Calculated properties

compound, functional, C33 [GPa], C44 [GPa], C66 [GPa]
antifluorite BBe2, rVV10, 263, 138, 138
zincochromite (Cr2O4Zn), GGA-PBE, 250, 73.3, 73.3